Computed values

* hydroxylated m-HfO2(001) surface at a bridging OH coverage of 7.6 nm⁻², band of the bend of OH bonded to two Hf (the 3rd highest in wavenumber of 5 such; 4 modes per cell) at the reacting site after the step O-H* + HfCl4 → O-HfCl3* + HCl, computational cell 1.1 nm² in area: r²SCAN+rVV10 (remark: such values missed their lab check in r2SCAN+rVV10; the product may have lower forms) harmonic wavenumber of the band's lowest mode 747 cm-1, harmonic wavenumber of the band's highest mode 779 cm-1, harmonic wavenumber (as seen by a field normal to the surface) 747 cm-1, harmonic wavenumber (as seen by a field parallel to the surface) 753 cm-1
* β-Si3N4(0001) with 6.0 NH2 and 6.0 NH per nm², etch step (*N)2(*NH)Si(OH) + HF(g) + H2O(g) → (*N)2SiF(OH)···*NH2 + H2O(g) (HF adding across the Si-N back bond (to *NH), with H2O as the proton's relay), 1.50 nm² cell: transition-state theory on HSE06-D3(BJ)//r²SCAN+rVV10 with a ωB97M-V cluster correction (remark: r2SCAN+rVV10 missed its lab check on barriers; the products lie above the transition state) log10 of the rate constant of crossing the barrier in s⁻¹ (from the adsorbed state, 25 °C) -10.0, log10 of the rate constant of crossing the barrier in s⁻¹ (from the adsorbed state, 250 °C) -0.7, log10 of the rate constant of crossing the barrier in s⁻¹ (from the adsorbed state, 600 °C) 4.3
* O-vacancy defect in a-InGaZnO4 cooled at 270 K ps⁻¹, mean value over the sites: DD-PBE0 (remark: a learned potential made the glass; not checked against measurements; in r2SCAN it would probably ionise first at most sites; a larger cell would probably lower r2SCAN's barrier at most sites) lowest single-hop barrier (charge 0, the vacancy moves) 1.65 eV
* GaAs (F-43m, no. 216), ordered B-for-Ga substitution (1 per 8 Ga sites), neutral Ga7BAs8 supercell, space group F-43m: PBEsol mean lattice constant a (of the host's cell) 5.555 Å
* α-quartz SiO2 (P3_221, no. 154), nearest-neighbor Zr_Si–V_O pair, charge -1, spin 1/2, about C1 symmetry, nucleus: Si with 4 O at 1.58 to 1.63 Å, 3.27 Å from the atom with the most spin: HSE06 net spin on the atom (in its Voronoi cell) 0.007 electrons, net s spin on the atom (in its PAW sphere) 0.002 electrons, net p spin on the atom (in its PAW sphere) 0.002 electrons, net d spin on the atom (in its PAW sphere) 0.001 electrons
* pristine Ir(111), Br atom (in Br2Si; bonded to Si) of reacted SiBr4 (split into Br2Si (on Ir) and 2 × Br (on Ir)), adsorbed at an areal density of 0.98/nm²: PBEsol ΔSCF on r²SCAN+rVV10 geometries (remark: its lab check passed, but had no case like this; other products may be lower) core-level Br 3d5/2 binding energy (from the Fermi level, calibrated to one measured line) 69.12 eV
* vacancy-compensated Ba-doped Pca2₁ Hf0.5Zr0.5O2, Ba on 3.12% of cation sites and vacancies on 1.56% of O sites, (001) film, equibiaxial strain -3%, one SQS realization, cell contents Zr16Hf15BaO63: LDA (remark: not checked against measurements) mean static permittivity (at fixed strain) 21.7, static permittivity normal to the film (at fixed strain) 24.6, mean optical permittivity 5.35, static permittivity along the long axis a (at fixed strain) 18.7, static permittivity along b (at fixed strain) 21.9, static permittivity along the polar axis c (at fixed strain) 24.6
* hexafluorobutadiene adsorbed on Si(100)-(2×1), with one OH and one H on each dimer, and every OH on the same side of the row, associative (non-dissociative) adsorption at 0.85 nm⁻²: rev-vdW-DF2//r²SCAN+rVV10 (remark: not checked against measurements; at best metastable, as a reacted form is lower in r2SCAN+rVV10) adsorption energy (negative if bound) -0.34 eV
* bare, unpassivated (110) NiAl, Cl atom (bonded to Mo, and to Al of the surface; one of 4 alike) of intact adsorbed MoCl5, adsorbed at an areal density of 1.08/nm²: r²SCAN+rVV10 (remark: may be in another magnetic state) bond length Cl-Mo 2.49 Å, bond length Cl-Al (to the surface) 2.30 Å, height above the adsorbate-free surface's top heavy atom 2.4 Å
* gas-phase dissociation Te(vinyl)Cl → TeCl + C2H3: ωB97M-V//ωB97X-D3(BJ) (remark: not checked against measurements) bond dissociation energy at 0 K 2.57 eV
* interstitial H near the interface between nitrided SiO2 and the polar faces of 4H-SiC, 1.2 Å into the amorphous SiO2 from interface 2, the C face, (000-1), of 4H-SiC against nitrided SiO2, bonded to 1 N at charge +1, bonded to 1 O at charge -1, Fermi level at the VBM of 4H-SiC, against H2 molecules: HISS (remark: one site in one model; its depth differs with its charge; not checked against measurements) formation energy (charge +1) -1.95 eV
* bare Pt(111) surface, one impact of a neutral 14.3 eV Xe atom, polar angle of incidence 45°, impact parameters of 1.37 Å and 0.74 Å with respect to two first-layer Pt atoms, surface temperature 0 K, evaluated when the force on the projectile peaks: r²SCAN+rVV10 on r²SCAN geometries (remark: not checked against measurements; one trajectory, not a mean) potential energy (relative to the slab at rest and the projectile far away) 4.78 eV
* BCl3 adsorbed on Si0.5Ge0.5(100)-(2×1), with one H on each dimer atom, coverage 0.82 per nm², intact: RPA@PBEsol//r²SCAN+rVV10 (remark: not checked against measurements; one random arrangement of the alloy) adsorption energy (negative if bound) -0.24 eV
* reaction Mo((CH3)3CN)2(N(CH3)2)* → Mo((CH3)3CN)2* + N(CH3)2* on Si-terminated Mo3Si(110): rev-vdW-DF2 Mo-N distance in the transition state (breaking bond) 3.03 Å, magnitude of the transition state's imaginary frequency (rigid slab) 53 cm-1, net Bader charge on the adsorbate in the transition state -2.07 e, zero-point correction to the forward barrier -0.04 eV
* MoO2I2* + B* → MoO2I* + BI* on Mo(110): harmonic transition-state theory on rev-vdW-DF2 (remark: this method missed its lab check on barriers; a bond is so stretched that an adsorbate may be little more than its pieces) log10 of the backward rate constant in s⁻¹ (300 °C, per site at unit coverages) 8.6
* a-InGaZnO (In:Ga:Zn = 3:1:2), In atom (bonded to 5 O; to 6 O without the defect; 3.68 Å from the defect) at interstitial H (charge -1; as a hydroxyl; nearest metals Zn at 2.3 Å, Zn at 2.5 Å, In at 2.6 Å, In at 2.6 Å and In at 2.9 Å): LAK on r²SCAN geometries (remark: such values missed their lab check, which had only other elements; a learned potential made the glass; it may ionize in a larger cell; metals trap two of the electrons, and in HSE06 such forms are almost never as stable as charge +1) quadrupole coupling C_Q of ¹¹⁵In 192 MHz